Computed values

PBE0-D3(BJ) run on gas-phase reaction NbCl2 → NbCl + Cl finished: Nb-Cl distance to the leaving ligand in the reactant = 2.291 Å, total Wiberg-Mayer bond order to the leaving ligand = 0.98, relaxed force constant of the bond that breaks = 233 N/m, Bader charge on the leaving ligand in the reactant = -0.63 e, electronic dissociation energy to unrelaxed fragments = 486 kJ/mol